Simulation summary

## monoclinic Al7BN8 (Cm), Fe_Al defect, ordered-alloy cell, site 4b, N coordination number 4, mean interatomic distance to these N atoms 1.90 Å
DD-RSH-CAM results
shortest Fe–N separation, defect charge -1: 2.01 Å
Δr(Fe) from the lattice site, q = -1: 0.05 Å
shortest Fe–N separation, defect charge -2: 2.03 Å
Δr(Fe) from the lattice site, q = -2: 0.30 Å